{"compound": "wurtzite AlN co-doped with In (16.7% of cation sites) and La (16.7% of cation sites)", "system": "stress-free, Al32In8La8N48 SQS supercell, one configuration", "method": "PBEsol", "ε⊥^S (static, E ⊥ c)": 12.76, "static dielectric constant along c at fixed strain": 14.82}
{"compound": "wurtzite-structure ZnO with 2.08% cation-site occupancy by tin and 2.08% charge-compensating metal-site vacancies", "system": "stress-free, Zn46SnO48 SQS supercell, one configuration", "method": "LDA", "remark": "not checked against measurements; the gap is narrow, which makes responses unsure", "ε⊥^S (static, E ⊥ c)": 9.76, "static dielectric constant along c at fixed strain": 10.50}